DFT results

## ordered In₀.₈Ga₀.₂As₀.₆Sb₀.₄ (R3m, rhombohedral)
DFT-r2SCAN results
lowest optical-branch frequency at the BZ center (negative for an imaginary mode): 27.83 cm⁻¹

## LiMn3S4F2 (P-3m1)
DFT-r2SCAN results
electronic density of states near the Fermi level (within about 0.2 eV): 0.260 states/eV per atom
DOS spin polarization near E_F: 94.77 %
largest atomic spin magnetic moment: 4.169 μ_B

## ordered Ga₀.₇₅Al₀.₂₅P (P-4m2, tetragonal), under biaxial strain of -1.5% in the (001) plane
GFN1-xTB (tight binding) results
E(ε) − E(0): 3.332 meV atom⁻¹
direction-averaged in-plane stress σ_ip (positive for tension): -1.638 GPa

## In₂AlCo₆Hf₃ (Immm, orthorhombic)
HSEsol results
remark: doubtful
cell volume per atom: 15.1 A^3/atom